DFT results

[r2SCAN] Ti2CuIn in I4/mmm: shear modulus = 57 GPa, Young's modulus = 148 GPa